Task: estimate the PBEsol result for Co2Pt2NiAl (C2/m) (+3% uniaxial strain along [001], other dimensions held).
Answer: net moment 0.64 μB/atom

Task: estimate the mBJ result for LuScCu2O2Se2 (P4mm) (-4.5% uniaxial strain along [110], other dimensions held).
Answer: median energy of the optical transitions 6.132 eV

Q: What does PBEsol+D3(BJ)+U give for SrZnGe2O6 (R-3)?
A: The volume is 12.8 Å³/atom.

Task: estimate the PBEsol+DMFT result for Zr3PdNi3P4 (Pm).
Answer: largest lasting moment of a d shell in the paramagnet 0.044 μB, largest instantaneous moment of a d shell 1.000 μB and mass enhancement of the quasiparticles 1.101